Simulation summary

## a free-standing (10-10) film of 6 cation layers cut from wurtzite (P63mc) ZnO, 2×1 cell, bare, doped with 1 Ga for Zn and 1 N for O per 34 Å² cell, dopants in the second cation layer
PBEsol on r2SCAN+rVV10 geometries results
remark: not checked against measurements
solution energy (taking up β-Ga2O3 and NH3 and giving off wurtzite ZnO and H2O): 1.116 eV per Ga
change on doping in the vacuum-level step (face near the dopants minus far face): -0.14 eV

## pristine β-Ga<sub>2</sub>O<sub>3</sub>(010), Si atom (in H8NSi3; bonded to 3 H and N; Si-N 1.78 Å) of reacted trisilylamine (split into H8NSi3 (on Ga and O) and H (on Ga)), at a coverage of 0.73/nm²
HSE06 ΔSCF on r2SCAN+rVV10 geometries results
remark: its lab check passed, but had no case like this; the surface is metastable, as it has a lower form; other products may be lower
core-level Si 2p3/2 binding energy (from the vacuum level of the adsorbate-free surface, calibrated to one measured line): 108.01 eV

## gas-phase ligand-exchange reaction MoOCl<sub>4</sub> + GeH<sub>4</sub> → MoH(O)Cl<sub>3</sub> + GeH<sub>3</sub>Cl
r2SCAN-D4//ωB97X-D3(BJ) results
remark: not checked against measurements
reaction enthalpy at 298 K: 3.1 kJ/mol

## elementary step CHCF* + * → CCF* + H* on Ir(100)
harmonic transition-state theory on optB88-vdW//rev-vdW-DF2 results
remark: the same calculation in rev-vdW-DF2 missed its lab check on barriers
log10 of the forward rate constant in s⁻¹ (200 °C): 1.7
log10 of the forward rate constant in s⁻¹ (300 °C): 3.7
log10 of the forward rate constant in s⁻¹ (400 °C): 5.2
log10 of the backward rate constant in s⁻¹ (300 °C, per site at unit coverages): 6.9
log10 of the reaction probability per collision from the gas (300 °C): 0.0

## near-interface Hf-O bond (regular, non-defective) in the HfO<sub>2</sub>/Ge(001) stack, 1.8 Å into the amorphous HfO2 from interface 1, the upper (001) face of Ge against HfO2, total charge 0, reaction: among the atoms of Hf-O + H2O, a step that breaks Ge-Ge, O-Hf, O-Hf, Hf-O and O-H and forms Ge-O, Hf-O, Hf-O and O-H
r²SCAN results
remark: one path at one site in one model; a more direct path may be much lower; an end point may not be fully relaxed; not checked against measurements
reverse barrier: 2.38 eV

## GaP, Zn<sub>Ga</sub>-v<sub>P</sub> pair, charge +1, spin 1/2, about C3v symmetry, nucleus: P with 4 Ga at 2.36 Å, 5.8 Å from the atom with the most spin, mean of 3 alike
HSE results
remark: this charge is never the stable one; the isotropic part lacks core polarization
isotropic ³¹P hyperfine coupling a: 13.8 MHz
axial ³¹P hyperfine coupling b (A∥ = a + 2b): 2.87 MHz

## Al<sub>2</sub>MgO<sub>4</sub> spinel, Ru<sub>Mg</sub>
DD-RSH-CAM results
remark: less sure for a partly filled d or f shell; the carriers may be the host's own; a charge may not be stable; the host's gap may be too wide
transition level above valence band (+4/+3): 0.92 eV
transition level below conduction band (+4/+3): 8.31 eV
transition level above valence band (+3/+2): 1.54 eV
transition level below conduction band (+3/+2): 7.69 eV

## Ni_PtV_Se defect pair in a free-standing 1T-PtSe<sub>2</sub> monolayer
r2SCAN+rVV10 results
remark: depends on the cell's size; not checked against measurements
formation energy when neutral (from fcc Ni, fcc Pt and solid Se): 2.32 eV

## monoclinic HfO<sub>2</sub> (No. 14), Ti<sub>Hf</sub>-N<sub>i</sub> pair, in the q = +1 charge state
r²SCAN results
Bader charge of Hf (one atom 3.6 Å from the defect's centre): 2.66 e
Bader charge of O (one atom 3.7 Å from the defect's centre): -1.35 e
Bader charge of O (one atom 5.4 Å from the defect's centre): -1.34 e

## Hf<sub>0.5</sub>Zr<sub>0.5</sub>O<sub>2</sub>:Sr (Pca2₁, 3.12% cation-site substitution, 1.56% of O sites vacant for charge balance), Zr<sub>16</sub>Hf<sub>15</sub>SrO<sub>63</sub> SQS supercell, one configuration, matched to the polar phase's (001) plane at +3% biaxial strain, own lowest-energy orientation
HSE06 on r2SCAN+rVV10 geometries results
remark: not checked against measurements
highest filled level relative to the polar Pca21 film's (aligned at the anions): -0.12 eV
lowest empty level relative to the polar Pca21 film's (aligned at the anions): 0.11 eV

## reaction Co(iPr-amd)2* → Co(CH3CH(CH2)NC(CH3)NCH(CH3)CH3)(iPr-amd)* + H* on Co/Si-terminated CoSi(100) precovered with 10.2 H per nm², 1.56 nm² cell, iPr-amd: N,N'-diisopropylacetamidinate
harmonic transition-state theory on optB88-vdW//rev-vdW-DF2 results
remark: the same calculation in rev-vdW-DF2 missed its lab check on clean surfaces' barriers; may be too fast, as any rise to the separated fragments isn't counted
log10 of the reaction probability per collision from the gas (300 °C, if the layer doesn't block it): 0.0

## low-cristobalite SiO<sub>2</sub>(101) carrying 4.9 single (Q³) SiOH groups per 100 Å², reaction O-As(NMe2)2* + H2O → O-As(NMe2)(OH)* + HNMe2 (co-reactant's ligand exchange; following O-H* + As(NMe2)3 → O-As(NMe2)2* + HNMe2; the grafted As is bonded to one O of the surface), calculated in a cell of 1.63 square nanometers
transition-state theory on r2SCAN+rVV10 results
remark: this method missed its lab check on barriers
log10 of the rate constant of crossing the barrier in s⁻¹ (from the adsorbed state, 300 °C): 3.6
log10 of the rate constant of crossing the barrier in s⁻¹ (from the adsorbed state, 400 °C): 4.9